Simulation summary

| Formula | Space group | System | Functional | Mean outward relaxation of the nearest neighbours around the defect [Å] | Largest displacement magnitude among host-lattice atoms [Å] |
|---|---|---|---|---|---|
| Co2 Ni1 Ta1 | P4/mmm, tetragonal | neutral Ta-on-Ni antisite (TaNi), supercell of 32 atoms | r2SCAN | 0.070 | 0.108 |